Computed values

Q: What does r²SCAN give for a ScZr₃N(110) slab (Pm3̄m) (top layer 2 Zr, then ScZrN)?
A: The work function is 3.2 eV.

Q: What does r²SCAN give for a Pr₅GeSi₂(110) slab (I4/mcm) (top layer Si, then Pr₄Si₂)?
A: The work function is 3.5 eV.

Task: estimate the r²SCAN result for a Zr₂PdSb₃(100) slab (P4̄m2) (top layer ZrSb₂, then ZrPdSb).
Answer: work function 4.3 eV

Q: What does r²SCAN give for a La₂Cu₂P₃(001) slab (C2/m) (top layer La, then P)?
A: The work function is 2.7 eV.

Q: What does r²SCAN give for the (221) surface of Dy2Ni3B6 (Cmmm) (ending in 2 B over B)?
A: The work function is 4.1 eV.

Q: What does r²SCAN give for the (10-10) surface of PbNb3S6 (P63/mcm) (ending in NbS2 over PbNbS2)?
A: The work function is 4.3 eV.

Q: What does r²SCAN give for the (101) surface of PrMn2Si2 (I4/mmm) (ending in half a plane of Pr over Mn)?
A: The work function is 3.0 eV.

Q: What does r²SCAN give for a bcc V(110) slab (top layer V, then V)?
A: The work function is 4.9 eV.
Experimentally, V (Im-3m) has a work function of 4.1 eV.